Computed values

With vdW-DF, we obtain for pseudocubic Si$_3$P$_4$ (P$\bar{4}$3m, cubic) (under biaxial strain of +0.75% in the (110) plane) a volume of 20.2 Å³ per atom.
Calculations on hexagonal ordered Mg$_2$RhSn$_{0.5}$Ge$_{0.5}$ (P$\bar{6}$m2, hexagonal) with PET-MAD-S 1.6 (machine-learned potential) yield a formation energy of -0.46 eV per atom.
Calculations on tetragonal ordered Hg$_{0.2}$Zn$_{0.8}$Te (I$\bar{4}$m2, tetragonal) (6 GPa) with hybrid DFT (HSE06) yield a theoretical band gap of 1.99 eV.
With BEEF-vdW, we obtain for Ni3Cu2Ga (P2/m) a density of states within about 0.4 eV of the Fermi level of 0.749 states/eV per atom.
With MACE-MPA-0 (machine-learned potential), we obtain for cubic Sc$_3$PtO (Pm$\bar{3}$m, cubic) (remark: without LO-TO splitting) a highest zone-center phonon frequency of 390 cm⁻¹.
With DFT-PBEsol, we obtain for monoclinic ordered BeSiP$_{1.5}$Sb$_{0.5}$ (C2, monoclinic) a hole mass (harmonic mean over directions) of 0.258 m_e, a highest zone-centre vibration of the computed cell of 592.0 cm⁻¹, a shear modulus (Hill average) of 61.22 GPa, a Young's modulus (Hill average) of 148.7 GPa, a Poisson's ratio (Hill average) of 0.214 and a longitudinal speed of sound in a polycrystal of 7.134 km/s.
Calculations on orthorhombic MgSiO$_3$ (Ibam, orthorhombic) (+1.12% shear, axes [001] and [010]) with DFT-PBEsol yield a theoretical band gap of 4.31 eV. Experiment gives unstrained MgSiO3 (enstatite, Pbca) a band gap of 8.8 eV (300 K, normal-incidence specular reflectance).
Calculations on TaNbW3 (I4mm) with DFT-PBEsol yield a bulk modulus of 270 GPa.
Calculations on trigonal TiNb$_2$Si$_2$C$_5$ (P3m1, trigonal) (cell parameters taken from ZrNb$_2$Si$_2$C$_5$) with hybrid DFT (HSE06) (remark: without LO-TO splitting) yield a highest zone-center phonon frequency of 756 cm⁻¹.
With DFT (r2SCAN), we obtain for monoclinic CoPt$_7$Ge$_2$ (Cm, monoclinic) a net magnetic moment of 0.24 μB per atom.
With B3PW91, we obtain for rhombohedral BeZn$_4$SSe$_4$ (R3m, rhombohedral) a theoretical band gap of 3.09 eV.
Calculations on tetragonal HfTi$_4$NbN$_6$ (P4/mmm, tetragonal) with DFT (r2SCAN) yield a formation energy of -1.79 eV per atom.